First-principles data

formula & theory & remark & adsorption energy of the adatom attached to the step from the lower terrace, free-atom reference (negative = bound) [eV] \\
\hline
single Ru adatom at an A step (square microfacet) of Ru(0001) whose edge carries Mn in every third site & r2SCAN+rVV10 & this method missed its lab check on metal adatoms; the program warned about an electronic state; the added element's arrangement is assumed & -6.370 \\